{"formula": "ordered SrAg₂Sb₀.₅As₁.₅", "sg": "C222, #21", "xc": "HISS", "electronic density of states near the Fermi level (within about 0.4 eV) [states/eV per atom]": 0.184}